Simulation summary

soda niter (NaNO3) (under 7.5 GPa) was studied in DFT (PBEsol) (remark: doubtful), where its harmonic average of the effective mass of holes over crystal directions equals 6.293 m_e.
rock-salt caesium chloride was studied in DFT (PBEsol), where its G_VRH equals 6.78 GPa, its E_Hill equals 17.67 GPa, its elastic stiffness c11 equals 34.84 GPa, its elastic stiffness c12 equals 5.10 GPa, its elastic stiffness c44 equals 3.75 GPa and its Γ-point frequency of the computational cell's topmost phonon branch equals 109.0 cm-1. As measured, CsCl (CsCl type, Pm-3m) has a shear modulus of 10.03 GPa (298 K, Hill average from single-crystal constants, ultrasonic pulse). As measured, CsCl (cubic, Pm-3m) has a Young's modulus of 25 GPa (293 K, polycrystal average from single-crystal data).
Within DFT (PBEsol), PdMg in P4/mmm is found to have an average DOS within approximately ±0.2 eV of the Fermi level of 0.278 states/eV per atom, a Fermi-surface average of vF of 9.455 10⁵ m/s, a G_VRH of 41.83 GPa, an E_Hill of 111.1 GPa, an elastic stiffness c11 of 159.8 GPa and an elastic stiffness c12 of 66.67 GPa.
Within PW91, face-centered cubic zirconium is found to have an average DOS within approximately ±0.2 eV of the Fermi level of 1.421 states/eV per atom and a Fermi-surface average of vF of 5.110 10⁵ m/s.
zinc-blende BeS in F-43m was studied in hybrid DFT (HSE06), where its computed band gap equals 4.1 eV. Measurements on it find a band gap of 5.5 eV.
HgAl2S4 in I-4, no. 82 was studied in DFT (PBEsol), where its density equals 4.104 g/cm^3, its mean nearest-neighbour distance equals 2.304 Å, its lattice parameter along the a axis equals 5.508 Å, its unit-cell parameter c equals 10.21 Å and its mean separation ⟨d⟩ between aluminum and its 4 closest neighbors equals 2.264 Å. When it is measured, the density is 4 g/cm³ and a = 5.48, c = 10.2 Å.
Within DFT (PBEsol), Au3Pb in Pm-3m, no. 221 (remark: without LO-TO splitting) is found to have a highest-frequency Γ mode without LO–TO splitting of 113 cm-1.
2H-SiC in P63mc (at 3 GPa) was studied in GFN1-xTB (tight binding), where its min. optical phonon freq. at Γ (imag. as negative) equals 231.7 cm-1.